We ran optB88-vdW//rev-vdW-DF2 on the reaction MoO(NH)Cl3* → MoO(NH)Cl2* + Cl* on Mo/N-terminated β-Mo2N(001) (remark: the same calculation in rev-vdW-DF2 missed its lab check) and found that its activation barrier relative to the adsorbed reactant is 0.06 eV.
When the splitting of CHCHCHCHCHC* into CHCHCH* and CHCHC* on the tetragonal MoSi2(112) surface with silicon as the outermost layer is calculated with rev-vdW-DF2 (remark: this method missed its lab check), the activation barrier relative to the adsorbed reactant is 1.50 eV.
We ran rev-vdW-DF2 on the loss of one H atom from adsorbed NH3 to the Rh(111) surface, leaving NH2* and H*, at a CH2CHCH2 precoverage of 3.0 per nm² (surface cell area 1.01 nm²) (remark: this method missed its lab check on clean surfaces' barriers) and found that its activation barrier relative to the adsorbed reactant is 1.21 eV, its reverse barrier referenced to the products adsorbed separately is 1.21 eV, its apparent activation barrier, referenced to the gas-phase reactant is 0.44 eV and its transition-state energy relative to that on the clean surface, both referenced to the gas phase is 0.21 eV.
When the reaction Al(CH3CH(CH2)CH3)2(acac)* → Al(CH3CH(CH2)CH3)2* + acac* on Al/Sc-terminated Al3Sc(111) (acac: acetylacetonate) is calculated with rev-vdW-DF2 (remark: this method missed its lab check; DFT didn't follow the whole path), the activation barrier relative to the adsorbed reactant is 0.42 eV and the apparent activation barrier, referenced to the gas-phase reactant is -1.19 eV.
We ran r2SCAN+rVV10//rev-vdW-DF2 on the dissociation step *SiF3CH3 → *CH3 + *SiF3 on the (111) facet of NiSi terminated by both Ni and Si (remark: the same calculation in rev-vdW-DF2 missed its lab check) and found that its activation barrier relative to the adsorbed reactant is 1.52 eV and its apparent activation barrier, referenced to the gas-phase reactant is 1.17 eV.
We ran RPBE//rev-vdW-DF2 on the dissociation step *CCHCHCCHC → *CCHCHC + *CHC on the (0001) facet of Ru and found that its activation barrier relative to the adsorbed reactant is 1.13 eV.
We ran optB88-vdW//rev-vdW-DF2 on the reaction Ti(CH3CH(CH3)O)4* → Ti(CH3CH(CH3)O)3* + CH3CH(CH3)O* on Si-terminated C54-TiSi2(111) (remark: the same calculation in rev-vdW-DF2 missed its lab check) and found that its activation barrier relative to the adsorbed reactant is 1.34 eV and its apparent activation barrier, referenced to the gas-phase reactant is -0.73 eV.
When cyclo[CH(O)CHCHCHCH]_ads → Cp_ads + O_ads on the (111) facet of Mo is calculated with optB88-vdW//rev-vdW-DF2 (remark: the same calculation in rev-vdW-DF2 missed its lab check), the activation barrier relative to the adsorbed reactant is 0.30 eV.
We ran optB88-vdW//rev-vdW-DF2 on the splitting of adsorbed CH2N into adsorbed HCN and one hydrogen adatom on the silicon-terminated (210) face of HfSi (axis lengths b < c < a) (remark: the same calculation in rev-vdW-DF2 missed its lab check) and found that its activation barrier relative to the adsorbed reactant is 1.21 eV.
When SiH2F2(a) → SiH2F(a) + F(a) on the Si-terminated (111) face of CoSi2 is calculated with rev-vdW-DF2 (remark: this method missed its lab check), the activation barrier relative to the adsorbed reactant is 0.87 eV and the apparent activation barrier, referenced to the gas-phase reactant is 0.65 eV.
We ran RPBE//rev-vdW-DF2 on the dissociation step *Hf(NH2)(HI)I2 → *Hf(NH2)I2 + *HI on the (100) facet of HfN terminated by both Hf and N (remark: the program warned about an electronic state; freeing the products takes more than this barrier; a reactant or product has no intact minimum) and found that its activation barrier relative to the adsorbed reactant is 0.23 eV.
When the dissociation step *Al(CH2CHCH2)(CH3)2 → *Al(CH2CHCH2)(CH3) + *CH3 on the (110) facet of NiAl terminated by both Al and Ni is calculated with optB88-vdW//rev-vdW-DF2 (remark: the same calculation in rev-vdW-DF2 missed its lab check), the activation barrier relative to the adsorbed reactant is 0.50 eV and the apparent activation barrier, referenced to the gas-phase reactant is -0.80 eV.
We ran RPBE//rev-vdW-DF2 on the surface reaction Al(N(CH3)2)2Cl(ads) → Al(N(CH3)2)2(ads) + Cl(ads) on aluminum-terminated γ-TiAl(110) and found that its activation barrier relative to the adsorbed reactant is 0.38 eV and its apparent activation barrier, referenced to the gas-phase reactant is -1.02 eV.
We ran rev-vdW-DF2 on the reaction P2* → 2 P* on Al/Rh-terminated RhAl(110) (remark: this method missed its lab check; an adsorbate's atoms are at most weakly bonded to each other) and found that its activation barrier relative to the adsorbed reactant is 0.82 eV.
We ran RPBE//rev-vdW-DF2 on the reaction dmap* → CH3N(CH3)CH2C(CH3)O* + H* on Al-terminated θ-CuAl2(001) (dmap: 1-dimethylamino-2-propoxide) (remark: the saddle has no imaginary mode on a rigid slab) and found that its activation barrier relative to the adsorbed reactant is 1.78 eV.
We ran RPBE//rev-vdW-DF2 on the reaction CH2CHC* → CHCHC* + H* on N/Ti-terminated TiN(100) and found that its activation barrier relative to the adsorbed reactant is 1.33 eV.
When the dissociation step *CH2CCCHCHCHCC → *CH2CCCHCHCH + *C2 on the (110) facet of IrAl terminated by both Al and Ir is calculated with rev-vdW-DF2 (remark: this method missed its lab check), the activation barrier relative to the adsorbed reactant is 1.21 eV.
We ran RPBE//rev-vdW-DF2 on the reaction CCCCC* → CCCC* + C* on Al-terminated Al3Ta(110) and found that its activation barrier relative to the adsorbed reactant is 1.56 eV.
We ran optB88-vdW//rev-vdW-DF2 on the splitting of adsorbed SiBrI into adsorbed SiI and one bromine adatom on the silicon-terminated (210) face of TiSi (axis lengths b < c < a) (remark: the same calculation in rev-vdW-DF2 missed its lab check) and found that its activation barrier relative to the adsorbed reactant is 0.11 eV.
We ran RPBE//rev-vdW-DF2 on the reaction SiN* → N* + Si* on Si-terminated MnP-type RhSi(011) (axes b < a < c) and found that its activation barrier relative to the adsorbed reactant is 1.18 eV.
When Al(C2H5)3Br(a) → Al(C2H5)3(a) + Br(a) on the Al-terminated (110) face of Al3Ti is calculated with RPBE//rev-vdW-DF2 (remark: a reactant or product has no intact minimum), the activation barrier relative to the adsorbed reactant is 0.33 eV.
We ran rev-vdW-DF2 on the reaction IrF* → Ir* + F* on Ir(211) precovered with 16.4 B per nm² (1.09 nm² cell) (remark: this method missed its lab check on clean surfaces' barriers; the saddle has no imaginary mode on a rigid slab; the surface itself rearranges) and found that its activation barrier relative to the adsorbed reactant is 0.58 eV and its transition-state energy relative to that on the clean surface, both referenced to the gas phase is -0.82 eV.
When SiH2F(a) → SiH2(a) + F(a) on the Si-terminated (110) face of Mo5Si3 is calculated with RPBE//rev-vdW-DF2, the activation barrier relative to the adsorbed reactant is 1.28 eV.
When the reaction C2H4* → CH2CH* + H* on Ru/Si-terminated CsCl-type RuSi(110) is calculated with r2SCAN+rVV10//rev-vdW-DF2 (remark: the same calculation in rev-vdW-DF2 missed its lab check), the activation barrier relative to the adsorbed reactant is 0.96 eV and the apparent activation barrier, referenced to the gas-phase reactant is -0.12 eV.